amorphous InGaZnO4 of low density (4.75 g/cm³), In atom (with a share of the trapped electrons; neighbours O at 2.07, 2.15, 2.19 and 2.30 Å; nearest metal In at 2.96 Å; 1.95 Å from the defect) at an O vacancy (charge 0; the missing O was bonded to 3 In; nearest metals In at 1.9 Å, In at 2.0 Å, In at 3.0 Å, Zn at 3.3 Å and In at 3.6 Å) by HSE06 on r²SCAN geometries (remark: such values missed their lab check, which had only other elements; a learned potential made the glass) => ¹¹⁵In quadrupolar coupling constant C_Q 228 MHz, EFG asymmetry parameter η 0.10